{"formula": "zinc-blende GaAs", "sg": "F-43m", "case": "Au on Ga's site, charge -2", "xc": "PBEsol", "remark": "from a small supercell, whose images affect the defect strongly", "nearest-neighbor Au–As distance (4 As atoms) [angstrom]": 2.47, "k_stretch(Au–As) for the 4 nearest As atoms [eV/Å²]": 5.7}